Calculated properties

At the transition-state theory on rev-vdW-DF2//r²SCAN+rVV10 level, the reaction [C4H9O3P]H* + MoCl5 → [C4H9O3P]MoCl4* + HCl at a full inhibitor layer of butylphosphonic acid (bound by BuPO3H2 + OH* → PC4H10O3* + H2O; 5.6 per nm²), less one molecule per cell, on Cu₂O(100) with 5.6 bridging OH per 100 Å² (model for the native oxide on copper) (in-plane cell area 1.43 nm², pressure of the gas 10 Pa) (remark: not checked against measurements; from a constrained structure, not a true saddle; its electronic state is in doubt; the adsorbed precursor is ionized, so this holds only at about one per cell; the reference layer relaxed to a lower form; the true top may be higher; with estimated vibrations) shows a base-10 logarithm of the unimolecular rate constant from the adsorbed state in s⁻¹ at 400 °C of -4.4.